{"compound": "benitoite-type KMgP₃O₉", "system": "Mg vacancy, at the chemical potential limit most favorable to the defect", "method": "r2SCAN with HSE06 band edges", "remark": "further charges may be stable", "formation energy (charge -1, Fermi level at VBM) [eV]": 5.40, "formation energy (charge -2, Fermi level at VBM) [eV]": 8.29}